Calculated properties

Within r²SCAN, Y5BiS4 (C2/m) is found to have an interband ε2 (3 eV) of 5.5 and an interband ε2 (5 eV) of 5.3.
LiAlP2Se6 (C2, monoclinic) was studied in r²SCAN+rVV10, where its electrons per atom (filled shells, Al 3p) equals 1.8, its electrons per atom (filled shells, P 3p) equals 3.0, its electrons per atom (filled shells, Se 4p) equals 4.4 and its band centre from the valence band top (filled shells, Se 4p) equals -2.25 eV.
Within r²SCAN, Y4CSeS2 (P2/m, monoclinic) is found to have a computed band gap of 0.00 eV.
Within r²SCAN, Sr2Ag4Sn3Bi (P-4m2, tetragonal) is found to have a mean Bader charge (Sr) of 1.44 e, a mean Bader charge (Ag) of -0.51 e, a mean Bader charge (Sn) of -0.21 e and a mean Bader charge (Bi) of -0.21 e.
RbMg3CdSb3 (Pmm2, orthorhombic) was studied in r²SCAN+rVV10 shifted to the HSE06 gap, where its refractive index at long wavelengths equals 3.07, its electronic permittivity equals 9.44, its refractive index at 589 nm equals 3.88, its birefringence at long wavelengths equals 0.087, its birefringence at 589 nm equals 0.471 and its onset of direct absorption at 1 per μm equals 1.57 eV.
Sr2ZnNbO6 (P21/c) was studied in r²SCAN, where its states at the Fermi level equals 0.29 per eV per atom.
Within r²SCAN+rVV10, C8H6ClN3O2S4 (P-1, triclinic) is found to have an electron mass (at 2° from b) of 1.9 m_e and an electron mass (at 9° from a) of 34 m_e.
Within r²SCAN+rVV10 shifted to the HSE06 gap, Ge(IO3)4 (P-1, triclinic) is found to have a refractive index at long wavelengths of 2.08, an electronic permittivity of 4.31, a refractive index at 589 nm of 2.14, a birefringence at long wavelengths of 0.177, a birefringence at 589 nm of 0.196 and a Abbe number of 24.